Calculated properties

formula & space group & system & functional & remark & net moment [μB per atom] \\
\hline
tetragonal IrCo5Ni(100) slab & No. 107 & t_film = 3.8 Å & HSE & - & 1.6 \\
monoclinic Cs4IrO4 & No. 12 & - & HSEsol & doubtful: the run may have ended in a false, metastable or unconverged electronic or spin state & 0.1 \\
tetragonal La2Cr4SiGe3C2 & No. 107 & - & GGA-PBEsol & - & 0.1 \\
orthorhombic CoPt2Ni(110) slab & No. 25 & t_film = 8.6 Å & r2SCAN+rVV10 & - & 1.0 \\